DFT results

w-ZnO:Ca with Ca at 8.33% of cation sites, (0001) layer biaxially strained by +3%, one quasi-random Zn44Ca4O48 structure, one polar domain; LDA (remark: not checked against measurements); stress-form piezoelectric constant (e33): 2.00 C m⁻²; stress-form piezoelectric constant (e31): -0.44 C m⁻²; stress-form piezoelectric constant (e15): -0.38 C m⁻²; piezoelectric modulus e31,f of a laterally clamped film: -1.87 C m⁻²
ZrHfO4 [Pc], H–C complex (H_i–C_O), polar orthorhombic phase, Hf and Zr in alternate (001) planes, charge +1, on the O site with 2 Zr at 2.04 to 2.16 Å and 1 Hf at 2.13 Å, atom: O with 1 C at 1.55 Å, 2 Zr at 2.16 to 2.27 Å and 1 Hf at 2.34 Å, 1.5 Å from the defect; r2SCAN; ground-state Bader charge of O: -1.20 e; O Bader charge variation ΔQ with respect to the perfect lattice: 0.12 e
C [Fd-3m], Se on C's site, in its lowest form at each charge; HSE06; defect relaxation volume in charge state +2 at E_F = E_VBM: 11.2 Å3; Ω_rel for q = +2 with E_F at the conduction-band minimum: 12.9 Å3; dE_f/dε_∥ ((001) biaxial strain, tension positive, charge state +2, E_F = E_VBM): -579 meV/%; slope of defect formation energy vs. tensile strain, uniaxial stress along [110], charge +2, Fermi level at the valence band edge: -286 meV/%
an isolated pair of neutral P and Ca atoms, lowest electronic state found, spin-unrestricted; scalar-relativistic r2SCAN; S² expectation value at an internuclear distance of 0.15 Å: 3.75; S² expectation value at an internuclear distance of 0.2 Å: 3.75; S² expectation value at an internuclear distance of 0.25 Å: 3.75; S² expectation value at an internuclear distance of 0.3 Å: 3.75; S² expectation value at an internuclear distance of 0.35 Å: 0.75; S² expectation value at an internuclear distance of 0.4 Å: 0.75
third transition state in the aqueous cleavage of the Si-N bond of Si(OSiH3)(NH2)2-NHSiH3 (a cluster model of silicon oxynitride) by F⁻, 3 further explicit waters, etchant at 1 mol/L, associative path; at this point: Si-N breaks; B3LYP-D4/C-PCM; length of the Si–N bond to the leaving group: 3.033 Å; imaginary frequency magnitude: 40 1/cm
a-SiCN:H with 39 at.% H (modeled as Si36N22C28H54), reaction Si-C + HBr → Si-Br + H-C of one molecule with one Si-C bond, one typical bond, r = 1.87 Å, θ(Si–C–X) = 105°/113°/117°, nearest neighbors of attacked Si: 1 N and 3 C, of leaving C: 2 H and 2 Si; transition-state theory on r2SCAN+rVV10 (remark: not checked against measurements; the glass is a bond-switching model; other bonds change too; the highest of 2 saddles; no tunnelling or back reaction); log10(A/s⁻¹) at 25 °C (ZPE term included in A): 10.4; decadic logarithm of the rate coefficient in s⁻¹ for a molecule in the site neighbouring the bond at 400 °C: -6.7; reaction rate per bond at 400 °C in equilibrium with a gas reservoir at 1 bar (log10 of the value in s⁻¹): -10.0; log10(A/s⁻¹) at 400 °C (ZPE term included in A): 11.1; decadic logarithm of the rate coefficient in s⁻¹ for a molecule in the site neighbouring the bond at 900 °C: 1.0; reaction rate per bond at 900 °C in equilibrium with a gas reservoir at 1 bar (log10 of the value in s⁻¹): -3.4
isolated neutral N–La atom pair, lowest state found, E(AB) − E(A) − E(B); scalar-relativistic PBE0 (remark: not checked against measurements); interatomic potential energy U(r) at r = 0.2 Å: 7221.6 eV; interatomic potential energy U(r) at r = 0.25 Å: 4439.8 eV; interatomic potential energy U(r) at r = 0.3 Å: 2925.1 eV; interatomic potential energy U(r) at r = 0.35 Å: 2034.2 eV; interatomic potential energy U(r) at r = 0.4 Å: 1455.8 eV; interatomic potential energy U(r) at r = 0.45 Å: 1055.3 eV
Mo(NMe2)4 adsorbed on hydroxylated monoclinic ZrO2(-111), with 4.5 bridging OH per nm², associative (non-dissociative) adsorption at 0.75 nm⁻²; RPBE-D3//r2SCAN+rVV10 (remark: not checked against measurements; at best metastable, as a reacted form is lower in r2SCAN+rVV10; a bond of the surface opens); adsorption energy, defined as E(adsorbate/surface) − E(surface) − E(free adsorbate): -1.35 eV
isolated neutral C–In atom pair, lowest state found, E(AB) − E(A) − E(B); scalar-relativistic ωB97M-V (remark: not checked against measurements); interatomic potential energy U(r) at r = 0.15 Å: 9679.0 eV; interatomic potential energy U(r) at r = 0.2 Å: 5678.4 eV; interatomic potential energy U(r) at r = 0.25 Å: 3554.5 eV; interatomic potential energy U(r) at r = 0.3 Å: 2328.6 eV; interatomic potential energy U(r) at r = 0.35 Å: 1597.2 eV; interatomic potential energy U(r) at r = 0.4 Å: 1143.1 eV
gas-phase reaction SiMe → Si + Me; a collision-limit estimate on ωB97M(2)//PBE0-D3(BJ) (remark: not checked against measurements); upper-bound log10 k(p→∞) at 200 °C, with k in s⁻¹: -16.1; upper-bound log10 k(p→∞) at 300 °C, with k in s⁻¹: -10.5; upper-bound log10 k(p→∞) at 400 °C, with k in s⁻¹: -6.5
gas-phase ion-pair process e⁻ + Zn(NCO)2 → Zn(NCO)⁺ + NCO⁻ + e⁻; PBE0-D3(BJ)//ωB97X-D3(BJ) (remark: not checked against measurements); thermochemical threshold E_th(0 K): 9.84 eV
gas-phase dissociative electron attachment e⁻ + GeH2Ph → GeHPh + H⁻; CCSD(T)//ωB97X-D3(BJ) (remark: not checked against measurements); thermochemical threshold E_th(0 K): 1.57 eV
Mo [Im-3m], free-standing 0.63 nm thick (100) film, slab of 4 atomic layers, ordered N adlayer (10.1 atoms/nm²) on the top surface, 300 K, transport along [011]; PBEsol on rescaled r2SCAN geometries (remark: not checked against measurements; functionals differ widely on its moments); width-normalized ballistic conductance: 10.7 G₀/nm; Sharvin conductance per unit cross section G_Sh/A: 1.33 ×10¹⁵ S/m²; ballistic conductance per area normalized to the bulk value: 1.08; conductivity ratio σ/σ_bulk assuming equal, constant relaxation times: 0.524; relative contribution of the majority spin channel to the total ballistic conductance: 54 %; ballistic conductance ratio G/G_clean (same crystallographic direction): 1.08
thermal ALD of Ir on Ir(111) using Ir(EtCp)(COD) and N2H4, doses: 10 Pa for 2 s then 100 Pa for 10 s, with 5 s purges, cod: 1,5-cyclooctadiene; a mean-field microkinetic model on rev-vdW-DF2 (worse than guessing on published processes) (remark: this model missed its lab check; the model has no sink for the precursor's carbon, so any that stays limits growth; no growth of Ir, with solid C favoured; that may be false, as this functional puts deposition too far uphill); net per-cycle Ir growth at 200 °C: 0.00 atoms/nm²; net per-cycle Ir growth at 300 °C: 0.00 atoms/nm²
appearance of Cl⁺ from gaseous GaHFCl under electron impact (co-products: GaHF + 2 e⁻); B2GP-PLYP-D3(BJ)//ωB97X-D3(BJ) (remark: not checked against measurements); thermochemical threshold E_th(0 K): 17.21 eV
alpha-quartz SiO2, N incorporated on the O sublattice (N_O), charge +1, spin 1, about C1 symmetry, nucleus: O with 2 Si at 1.58 to 1.63 Å, 2.67 Å from the atom with the most spin; r2SCAN on HSE06 geometries (remark: HSE06, which gave the structure, may spread the hole too far; in a test radical the isotropic part was over 25% off the all-electron value); isotropic ¹⁷O hyperfine constant A_iso: -1.52 MHz; anisotropic part b of the ¹⁷O hyperfine interaction (A∥ = a_iso + 2b): -4.10 MHz
gaseous MoF4Cl2, name: dichlorotetrafluoromolybdenum; r2SCAN-D4//ωB97X-D3(BJ) (remark: not checked against measurements); IE_v: 11.99 eV; IP_ad: 11.07 eV; E(neutral) − E(anion) with both at the neutral equilibrium geometry: 3.67 eV; AEA: 4.08 eV; vertical photodetachment energy of the anion: 4.19 eV
Rh5Sr2B4 [Fmmm], r2SCAN-relaxed structure, a < b < c; r2SCAN with spin–orbit coupling; ballistic conductance per unit area across the (111) plane: 0.395 ×10¹⁵ S/m²
gaseous SeOCl2, name: dichlorooxoselenium; CCSD(T)//ωB97X-D3(BJ); AEA: 2.72 eV
GaAs [F-43m], under [221] uniaxial tensile stress; PBEsol; σ_true at 15% tensile strain: 12.0 GPa; σ_true at 17.5% tensile strain: 12.6 GPa; σ_true at 20% tensile strain: 12.7 GPa; σ_true at 20.6% tensile strain: 12.6 GPa; σ_true at 21.2% tensile strain: 12.6 GPa; σ_true at 22.5% tensile strain: 12.2 GPa
a-In–Ga–Zn–O with cation ratio In:Ga:Zn = 1:2:1, Ga atom (bonded to 5 O; 2.45 Å from the defect) at interstitial H (charge -1; as a hydroxyl; nearest metals Zn at 2.3 Å, Ga at 2.4 Å, Zn at 2.9 Å, In at 2.9 Å and Ga at 3.0 Å); HSE06 on r2SCAN geometries (remark: such values missed their lab check; a learned potential made the glass; metals trap two of the electrons, and in HSE06 such forms are almost never as stable as charge +1; includes a lasting rearrangement of the glass); ⁷¹Ga NMR quadrupolar coupling parameter C_Q: -14.0 MHz
surface-bound TiH(CH3)Cl2 on aluminum-terminated Al3Ti(110); rev-vdW-DF2; minimum Ti-Ti bond length between adsorbate and surface: 2.69 Å; shortest adsorbate-to-substrate Ti–Al bond distance: 2.74 Å; shortest adsorbate-to-substrate C–Al bond distance: 2.15 Å; shortest adsorbate-to-substrate Cl–Al bond distance: 2.38 Å; shortest adsorbate-to-substrate H–Al bond distance: 1.73 Å; titanium–carbon bond length in the adsorbate: 2.31 Å
the reaction Si3H8* → SiH3SiH2SiH2* + H* on Si-terminated ZrSi2(021) (axes c < a < b); RPBE//rev-vdW-DF2; E_a,app (from the gas-phase reactant): 0.60 eV
reactant complex of the gas-phase ligand exchange SiH3N(CH3)2 + Zn(C2H5)2 → SiH2(CH2CH3)(N(CH3)2) + ZnH(C2H5), multiplicity = 1; r2SCAN-D4//ωB97X-D3(BJ) (remark: not checked against measurements); enthalpy relative to the separated reactants at 298 K: -31.7 kJ mol⁻¹